Computed values

[r²SCAN on HSE06 geometries] monoclinic HfO2 (space group P21/c), W on Hf's site next to Zr on Hf's site, charge 0, spin 1, about C1 symmetry, nucleus: W with 7 O at 2.02 to 2.20 Å, part of the defect and with the most spin: net spin on the atom (in its Voronoi cell) = 1.470 electrons
[PBEsol on HSE06 geometries] 4H-silicon carbide, defect pair of Mg on the Si site and P on the C site, 4H polytype, charge +2, spin 3/2, on the quasi-cubic site of C and the quasi-cubic site of Si, about C3v symmetry, nucleus: Si with 4 C at 1.85 to 1.88 Å, 1.85 Å from the atom with the most spin, mean of 6 alike: net spin on the atom (in its Voronoi cell) = 0.007 electrons